Calculated properties

* barium hexafluoridorhodate(IV) in R3̄: DFT-r2SCAN m(Rh) 0.58 μ_B
* Ba3LaIr2O9 in C2/c: DFT-r2SCAN mean Bader atomic volume of barium 23.6 Å^3, mean Bader atomic volume of lanthanum 17.2 Å^3, mean Bader atomic volume of iridium 11.2 Å^3, mean Bader atomic volume of oxygen 13.4 Å^3
* Sc4PdZn2Ga in R-3m: DFT-r2SCAN real permittivity ε′ at 633 nm 1.1, Im(ε) at 633 nm 15
* Ir₃RuY₄ in P4/mmm: DFT-r2SCAN interband imaginary permittivity ε″ at 3 eV 8.7, interband imaginary permittivity ε″ at 5 eV 12
* La₂OS₂ in P2₁/c: DFT-r2SCAN heat of formation -3.00 eV atom⁻¹
* Nb₂HfScC₄ in R3m: DFT-r2SCAN N(E_F) including spin-orbit coupling 0.27 per eV per atom, cohesive energy with SOC 7.43 eV atom⁻¹
* Ga₂Cu₉Sc₃ in Immm: DFT-r2SCAN interband imaginary permittivity ε″ at 0.5 eV 127, interband imaginary permittivity ε″ at 0.75 eV 64, interband imaginary permittivity ε″ at 1 eV 39, interband imaginary permittivity ε″ at 1.25 eV 29, interband imaginary permittivity ε″ at 1.5 eV 24, interband imaginary permittivity ε″ at 2 eV 12
* Nb₅LiO₈ in P2₁/c: DFT-r2SCAN volume 13.4 Å³/atom